DFT results

Po2Bi2S, sheet, two layers, turned 180°, Po over Po
functional: PBEsol+D3
ionization potential: 4.8 eV